Computed values

ωB97X-D3(BJ) gives gaseous SnCl4(NMe3)⁻ (doublet, anion of: tetrachloro(trimethylamine)tin) a Hirshfeld charge q(Sn) of 0.37 e, a least positive Hirshfeld partial charge among the chlorine atoms of -0.36 e, a maximum Cl partial atomic charge (Hirshfeld) of -0.29 e, a Hirshfeld charge on the trimethylamine ligand of -0.02 e, a Hirshfeld atomic spin population of tin of 0.38 and a lowest Hirshfeld atomic spin density among the Cl atoms of 0.06.